- alpha-quartz SiO2 [P3_221], sodium-nitrogen pair (Na_i–N_O), charge -1, spin 1/2, about C1 symmetry, nucleus: O with 2 Si at 1.60 to 1.66 Å, 1.66 Å from the atom with the most spin: HSE06 hybrid DFT (remark: this charge is never the stable one) atomic p spin population ρp (PAW sphere) 0.017 electrons
- monoclinic HfO2 [P2_1/c], zirconium-aluminum pair (Zr_Hf–Al_Hf), charge 0, spin 1/2, about C1 symmetry, nucleus: O with 1 Al at 2.12 Å and 2 Hf at 2.29 Å, with the most spin: HSE06 hybrid DFT (remark: a lower, rearranged state exists) atomic p spin population ρp (PAW sphere) 0.694 electrons